Simulation summary

isotropic Eliashberg theory in r²SCAN run on tetragonal intermetallic Ti4GaAl5 (P4/m) finished: isotropic Migdal–Eliashberg critical temperature = 0.0 K
r2SCAN run on HfNbAs (Pnma) finished: shear modulus of elasticity = 93 GPa, Young's modulus E = 236 GPa